Calculations on Rh2Si (space group Pnma, no. 62) with PBE+D3 yield a spin moment per Rh atom of 0.00 μB.
Calculations on LiSrAl3N4 (space group P-1, no. 2) with PBE yield an E_form of -1.1 eV atom⁻¹.
In experiments on Cu2CdSiS4 (Pmn21), the band gap is 2.45 eV (orthorhombic). Calculations on Cu2CdSiS4 (space group Pmn21) with PBE0 yield a theoretical direct band gap of 3.03 eV.
With PBEsol, we obtain for EuCdGeSe4 (space group Ama2) an average volume per atom of 26 Å3/atom.